Calculated properties

According to r2SCAN+rVV10, monoclinic PtSeTe₂Y₄ [P2/m, no. 10] has an interband ε2 (3 eV) of 7.0 and an interband ε2 (5 eV) of 9.2.
According to DFT-r2SCAN, tetragonal CCrFe₂Ga [P4/mmm, no. 123] has an electrons per atom (filled shells, Cr 3d) of 5.2, a band centre from the Fermi level (filled shells, Cr 3d) of -2.30 eV, an electrons per atom (filled shells, Fe 3d) of 6.6, a band centre from the Fermi level (filled shells, Fe 3d) of -2.90 eV, an electrons per atom (filled shells, Ga 4s) of 1.2 and a band centre from the Fermi level (filled shells, Ga 4s) of -7.58 eV.